Calculated properties

Calculations on the molybdenum–aluminum complex (MoIn–AlIn) in bixbyite In₂O₃ (Q = +3 e, one In site with CN = 6, d(In–O) = 2.18 Å, the other with CN = 6, d(In–O) = 2.13–2.23 Å) with r2SCAN meta-GGA (remark: such values missed their lab check, which had only other elements) yield an initial-state In 3d BE shift vs. pristine bulk (one atom, 2.8 Å from defect center) of 1.17 eV, an initial-state In 3d BE shift vs. pristine bulk (one atom, 3.8 Å from defect center) of 0.85 eV, an initial-state In 3d BE shift vs. pristine bulk (one atom, 4.0 Å from defect center) of 1.19 eV, an initial-state In 3d BE shift vs. pristine bulk (one atom, 4.4 Å from defect center) of 0.73 eV and an initial-state In 3d BE shift vs. pristine bulk (one atom, 4.6 Å from defect center) of 0.75 eV.